Simulation summary

crystal, case, functional, remark, adsorbate-induced vacuum level shift relative to the adsorbate-free surface [eV]
am-HfO2 with a surface F concentration of 6.7 at./nm², "adsorbed atomic O, coverage 0.84 × 10¹⁴ cm⁻²", r²SCAN on r²SCAN+rVV10 geometries, "one small patch, and a learned potential made the glass; the surface is metastable, as it has a lower form; a bond of the surface opens", 0.19
Ge(100)-(2×1) with one OH and one H coadsorbed on each dimer in a non-alternating arrangement along the row, "adsorbed product of the step O-H* + ZrCp(NMe2)3 → O-Zr(C5H5)(NMe2)2* + HNMe2, coverage 0.78 × 10¹⁴ cm⁻²", r²SCAN on r²SCAN+rVV10 geometries, the product may have lower forms, -0.39
"Al2O3 (amorphous, 7.2 surface OH per nm²)", "reacted Ta(NtBu)(NEt2)3 (turned into C16H41N4Ta (with H2 from the slab, on O)), coverage 0.45 × 10¹⁴ cm⁻²", r²SCAN on r²SCAN+rVV10 geometries, "one small patch, and a learned potential made the glass; the surface is metastable, as it has a lower form; other products may be lower", -0.51
"(0001) face of low quartz (α-SiO2), terminated by geminal silanols at 9.7 per nm²", "intact adsorbed InCl3, coverage 0.70 × 10¹⁴ cm⁻²", r²SCAN on r²SCAN+rVV10 geometries, -, 0.43
bare β-Ga2O3(010), "adsorbed product of the step H2 → H* + H* (H2 dissociates at a bond to H), coverage 0.73 per nm²", r²SCAN on r²SCAN+rVV10 geometries, "the surface is metastable, as it has a lower form; the product may have lower forms", -0.20
GaN(10-10) surface with every topmost Ga capped by one NH2 and every topmost N by one H, "reacted HCl (split into Cl (with no bond to the surface) and H (on N)), coverage 1.01 × 10¹⁴ cm⁻²", r²SCAN on r²SCAN+rVV10 geometries, other products may be lower, 0.82
H–Si(100)(2×1) with one Si–H bond per dimer atom, "adsorbed product of the step Si-H* + V(NMe2)4 → Si-V(NMe2)3* + HNMe2, coverage 0.85 × 10¹⁴ cm⁻²", r²SCAN on r²SCAN+rVV10 geometries, the product may have lower forms, -0.91
"bare Si0.5Ge0.5(100), with buckled dimers (p(2×2))", "reacted InMe3 (split into CH3In (on Ge and Si), CH3 (on Ge) and CH3 (on Si)), coverage 0.82 per nm²", r²SCAN on r²SCAN+rVV10 geometries, one random arrangement of the alloy; other products may be lower, -0.72